Computed values

HSE06+D3(BJ) run on O vacancy near the interface between amorphous HfO2 and monolayer WS2, HfO2 on top, 3.0 Å into the amorphous HfO2 from interface 2, at a site bonded to 4 Hf (remark: one site in one model; one charge is only metastable; a nearby site is lower; a lower state of another sort isn't counted; a lower structure may be missing; this method missed its lab check; includes rebonding) finished: vertical +1→+2 CTL above the VBM of 1L WS2 = 0.71 eV, reorganisation energy released in charge state +2 after vertical charge transition from +1 = 1.52 eV, offset ΔQ of the potential energy minima in the configuration coordinate diagram, +2/+1 = 10.3 amu^½ Å